According to DFT-r2SCAN, the Sc3Se2S2 (110) surface (C2/m) (d_slab = 3.5 Å) has a mean nearest-neighbor separation of 2.490 Å, a film thickness (nucleus to nucleus) of 2.771 Å and a separation of the closest pair of atoms of 2.454 Å.
According to DFT-HSE06, the CoAsO4 (110) surface (Imma) (d_slab = 4.0 Å) has a mean nearest-neighbor separation of 1.719 Å, a film thickness (nucleus to nucleus) of 3.805 Å and a separation of the closest pair of atoms of 1.684 Å.